Computed values

When an added sulfur atom in amorphous Ru50Ta50 (mean over cells, no tunneling) is calculated with RPBE + harmonic transition-state theory on rescaled r2SCAN geometries and vibrations (remark: not checked against measurements; the chain of hops may not join up in DFT; mostly host atoms move at a saddle, so the prefactor is poor; for H in metallic glasses such barriers are mostly above the measured ones; a learned potential made the glass; may be off by several orders of magnitude), the log10 of the diffusion coefficient in m²/s at 25 °C is -43.6, the log10 of the diffusion coefficient in m²/s at 100 °C is -36.2 and the log10 of the diffusion coefficient in m²/s at 400 °C is -23.1.
When an extra Cl atom in amorphous TiSi (mean over cells, no tunneling) is calculated with PBEsol + harmonic transition-state theory on rescaled r2SCAN geometries and vibrations (remark: not checked against measurements; a site's energy may be too low, if the glass itself settled; a most stable site has a host atom moved to another place, and a lower one may have been missed; one hop may have a higher saddle; a saddle's energy may be too low, if the glass itself settled; an unconverged hop may be higher; for H in metallic glasses such barriers are mostly above the measured ones; a learned potential made the glass; may be off by several orders of magnitude), the log10 of the diffusion coefficient in m²/s at 25 °C is -52.8, the log10 of the diffusion coefficient in m²/s at 100 °C is -43.6 and the log10 of the diffusion coefficient in m²/s at 400 °C is -27.3.